DFT results

compound & case & theory & remark & result \\
\hline
non-defect In-O bond near the interface of a-InGaZnO$_4$ covered by a-Al$_2$O$_3$ & 2.0 Å into the amorphous InGaZnO4 from interface 1, total charge 0, reaction: In-O + NH3 → In-NH2 + H-O & HSE06 & one path at one site in one model; the bonds that change differ from those named; an end point may not be fully relaxed; not checked against measurements & initial-state energy relative to the isolated neutral site and gas-phase NH$_3$ 0.33 eV \\
O vacancy near the Si(001)/SiO$_2$ boundary (model no. 2) & 1.4 Å into the Si from interface 1, total charge 0, reaction: Si-Si + NH3 → Si-NH2 + H-Si & HSE06 & one path at one site in one model; the bonds that change differ from those named; may include a change elsewhere in the stack; not checked against measurements & initial-state energy relative to the isolated neutral site and gas-phase NH$_3$ 0.09 eV; saddle-point energy relative to the neutral site and NH$_3$ at infinite separation 1.40 eV; final-state energy, E$_{FS}$, with the bare neutral site and NH$_3$ in the gas phase as the energy zero 0.56 eV \\